Computed values

Formula, Symmetry, System, Method, Remark, W_sep(with Mg) − W_sep(pure) per Mg atom for rigid cleavage [eV], "Critical stress σc for rigid cleavage, estimated at the r²SCAN peak-stress opening [GPa]", "Relative change in maximum cleavage stress with respect to the pristine crystal, estimated at the separation where the r²SCAN traction peaks [%]"
Ir, Fm-3m, "cleavage through a sheet of Mg on Ir sites in the (111) plane, 3.91 Mg per nm² or 1 per 4 primitive cells of the plane, neutral cell, cut between atomic planes 2.22 Å apart", PBEsol on rescaled r²SCAN geometries, not checked against measurements, -0.11, 41.8, -6.5